{"formula": "Ruddlesden-Popper Ca₃Ti₂O₇(100) slab", "xc": "HSE06, as a correction to r2SCAN+rVV10", "ionization energy (HSE06) [eV]": 5.31, "HSE06 electron affinity [eV]": 1.25}
{"formula": "Ga₂SiS(110) slab", "sg": "I4̄2d", "xc": "HSE06, as a correction to r2SCAN+rVV10", "ionization energy (HSE06) [eV]": 5.61, "hybrid-functional (HSE06) electron affinity at the most stable facet [eV]": 3.50}
{"formula": "Ag₂Al₂Te₃Se(111̄) slab", "sg": "C2", "xc": "HSE06, as a correction to r2SCAN+rVV10", "ionization energy (HSE06) [eV]": 5.76, "hybrid-functional (HSE06) electron affinity at the most stable facet [eV]": 3.57}
{"formula": "Zn₂GeS₄(101) slab", "sg": "I4̄2m", "xc": "HSE06, as a correction to r2SCAN+rVV10", "ionization energy (HSE06) [eV]": 7.11, "hybrid-functional (HSE06) electron affinity at the most stable facet [eV]": 3.34}
{"formula": "AgMgGaTe3", "sg": "P-4", "case": "(110) surface, against: water", "xc": "HSE06, as a correction to r2SCAN+rVV10", "ionization energy (HSE06) [eV]": 5.62, "HSE06 electron affinity [eV]": 4.05}
{"formula": "BaMnTeO₆(0001) slab", "sg": "P312", "xc": "HSE06, as a correction to r2SCAN+U+rVV10", "remark": "about 2.7 eV more on a face of like energy", "ionization energy (HSE06) [eV]": 4.97, "hybrid-functional (HSE06) electron affinity at the most stable facet [eV]": 0.72}
{"formula": "Sr₂DyRuO₆(111̄) slab", "sg": "C2/m", "xc": "HSE06, as a correction to r2SCAN+rVV10", "remark": "from the mean of two faces 1.0 eV apart; about 1.5 eV more on a face of like energy; 4f levels left out", "ionization energy (HSE06) [eV]": 5.16, "HSE06 electron affinity [eV]": 2.79}
{"formula": "βII-trilithium vanadate(010) slab", "xc": "HSE06, as a correction to r2SCAN+rVV10", "ionization energy (HSE06) [eV]": 7.51, "hybrid-functional (HSE06) electron affinity at the most stable facet [eV]": 1.76}
{"formula": "Hf₃SnO₈(001) slab", "sg": "P2", "case": "against: SiC", "xc": "HSE06, as a correction to r2SCAN", "ionization energy (HSE06) [eV]": 8.34, "HSE06 electron affinity [eV]": 2.82}
{"formula": "Bi₂S₃ (bismuth sulphide)", "sg": "Pnma", "case": "(100) facet", "xc": "HSE06, as a correction to r2SCAN+rVV10", "ionization energy (HSE06) [eV]": 6.00, "HSE06 electron affinity [eV]": 4.14}
{"formula": "tetragonal lanthanum orthovanadate(100) slab", "xc": "HSE06, as a correction to r2SCAN+rVV10", "ionization energy (HSE06) [eV]": 8.30, "HSE06 electron affinity [eV]": 3.73}
{"formula": "Tl2SnCl6", "sg": "Fm-3m", "case": "(111) surface", "xc": "HSE06, as a correction to r2SCAN+rVV10", "ionization energy (HSE06) [eV]": 8.24, "hybrid-functional (HSE06) electron affinity at the most stable facet [eV]": 4.36}
{"formula": "spinel cadmium indium oxide(100) slab", "xc": "HSE06, as a correction to r2SCAN+rVV10", "ionization energy (HSE06) [eV]": 6.91, "hybrid-functional (HSE06) electron affinity at the most stable facet [eV]": 4.34}
{"formula": "SiTe (silicon monotelluride)", "sg": "Cmc2₁", "case": "(010) facet", "xc": "HSE06, as a correction to r2SCAN+rVV10", "ionization energy (HSE06) [eV]": 4.93, "hybrid-functional (HSE06) electron affinity at the most stable facet [eV]": 3.97}
{"formula": "SrTe3O8", "sg": "P42/m", "case": "(110) surface", "xc": "HSE06, as a correction to r2SCAN+rVV10", "ionization energy (HSE06) [eV]": 5.48, "hybrid-functional (HSE06) electron affinity at the most stable facet [eV]": 1.55}
{"formula": "Cu₃VO₄ (copper(I) orthovanadate)", "sg": "I4̄2m", "case": "(100) facet", "xc": "HSE06, as a correction to r2SCAN+rVV10", "remark": "a learned potential puts a cut that couldn't be used 0.29 J/m² lower; the crystal distorts in a learned potential", "ionization energy (HSE06) [eV]": 6.80, "hybrid-functional (HSE06) electron affinity at the most stable facet [eV]": 4.98}